a Ga vacancy near the interface of HfO2 on GaN(0001), 6.1 Å into the GaN from interface 1, the Ga face, (0001), of GaN against HfO2, at a site bonded to 4 N
functional: HSE06
remark: one site in one model; a broken-symmetry spin state; this method missed its lab check
U_eff (q = 0): 0.68 eV

amorphous InGaZnO4 surface carrying 6.9 × 10¹⁴ OH/cm², band of the O-H stretch of OH bonded to Al and Zn (one mode per cell) at the reacting site after the step O-AlCl2* + H2O → O-AlCl(OH)* + HCl (earlier: AlCl3 monomer binds at O-H and loses Cl as HCl), 1.2 nm² cell
functional: r2SCAN+rVV10
remark: not checked against measurements; one small patch, and a learned potential made the glass; noisy force constants; the product may have lower forms
out-of-plane IR intensity per cell: 0.8 km/mol

C_O near the a-HfO2/a-In2O3 interface, 2.3 Å into the amorphous In2O3 from interface 1
functional: HSE06
remark: one site in one model; shallow levels aren't counted; includes a wider rearrangement of the stack; a lower state of another sort isn't counted
charge state stable throughout the band gap of amorphous In2O3: 6 e

a single Ni adatom on Au(111) under 3% of biaxial tension
functional: r2SCAN+rVV10
remark: functionals disagree on its spin
shortest distance to an Au atom at the transition state of the lowest-barrier hop: 2.43 Å
transition-state height above the clean surface's topmost atom, for the lowest-barrier hop: 1.56 Å
Bader charge in the transition state (TS) of the easiest hop: 0.40 e
magnitude of the adatom's Hirshfeld spin moment at the transition state of the lowest-barrier hop: 1.11 Bohr magnetons

Pca2₁ HfO2 with 6.25% Nd on cation sites, compensated by vacancies on 1.56% of O sites, clamped to the polar phase's (111) plane at -2% biaxial strain, in its own lowest orientation, one quasi-random Hf30Nd2O63 cell
functional: HSE06 on r2SCAN+rVV10 geometries
remark: not checked against measurements; 4f levels left out
computed energy band gap (counting any defect levels): 5.28 eV

2-atom Rh nanocluster on W(110) with O occupying threefold hollows in a (2×1) superstructure at 50% of a monolayer, lowest form found, including any reaction with the surface
functional: PBEsol
remark: the same calculation in r2SCAN+rVV10 missed its lab check; it reacts with the surface, and a lower structure may well be missing
Eb = [n E_adatom/slab − E_cluster/slab − (n − 1) E_slab]/n: 0.13 eV
energy per atom relative to the bulk metal: 0.27 eV

COOH on EtCp-precovered Ir(111) (1.9 EtCp/nm²), 1.61 nm² cell
functional: RPBE//rev-vdW-DF2
remark: the same calculation in rev-vdW-DF2 missed its lab check on clean surfaces
formation energy (gas-phase references: H2O, CH4, H2): 1.93 eV

amorphous In-Ga-Zn-O (In:Ga:Zn = 2:3:1), O atom (neighbours Ga at 1.84 Å (which has 4 O), Ga at 1.87 Å (4 O), In at 2.17 Å (5 O); 2.86 Å from the defect) at an O vacancy (charge +2; the missing O was bonded to 2 Ga and 1 Zn; nearest metals Zn at 2.2 Å, In at 2.5 Å, Ga at 2.7 Å, Ga at 3.0 Å and Zn at 3.2 Å), 1 eV broadening, energy scale calibrated to ZnO's measured peak
functional: r2SCAN with half a core hole
remark: such values missed their lab check; a learned potential made the glass
O K-edge absorption onset at a cross section of 0.25 Mb: 532.74 eV
O K-edge XAS centroid (528–548 eV): 538.77 eV
X-ray absorption peak energy Ep (O K edge, 1st of 2 peaks): 536.2 eV
energy position of oxygen K-edge XANES peak 2 of 2: 542.5 eV

ZrC [Fm-3m], In migration by the vacancy mechanism, on Zr's site, paired with a vacancy of Zr
functional: r2SCAN
remark: not checked against measurements
Eb(solute–vacancy), with Eb > 0 for attraction: 2.44 eV

added helium atom in amorphous Ti35Al15N50, mean over cells, most stable site half filled in equilibrium with ideal He gas
functional: PBEsol on rescaled r2SCAN geometries
remark: not checked against measurements; the glass itself settled at a site, which makes this unsure; a most stable site has a host atom moved to another place, and a lower one may have been missed; a learned potential made the glass
common logarithm of the gas pressure p (bar) at 25 °C: 16.6
common logarithm of the gas pressure p (bar) at 100 °C: 14.5
common logarithm of the gas pressure p (bar) at 400 °C: 10.5

Si–Si bond cleavage in the silicon cluster model SiH3-SiH3 by HF2⁻ in aqueous solution, 6 further explicit waters, etchant at 1 mol/L, direct path with no adduct
functional: B3LYP-D4/C-PCM
remark: this method missed its lab check
ΔG at 25 °C from the lower to the upper of the two points defining the ωB97M-V barrier: 112.6 kJ/mol

amorphous ternary oxide containing indium and gallium in a mole ratio of 2 to 1, O atom (neighbours In at 2.05 Å (which has 6 O), In at 2.08 Å (6 O), In at 2.10 Å (6 O)), defect-free, quenched sample 2, 1 eV broadening, energy scale calibrated to ZnO's measured peak
functional: r2SCAN with a full core hole
remark: such values missed their lab check; a learned potential made the glass
O K-edge absorption onset at a cross section of 0.25 Mb: 531.27 eV
O K-edge XAS centroid (528–548 eV): 538.47 eV
X-ray absorption peak energy Ep (O K edge, 1st of 4 peaks): 532.6 eV
energy position of oxygen K-edge XANES peak 2 of 4: 536.4 eV
E_peak (O K-edge absorption, peak 3 of 4): 538.2 eV
energy position of peak 4 of 4 in the O K-edge X-ray absorption near-edge structure: 545.2 eV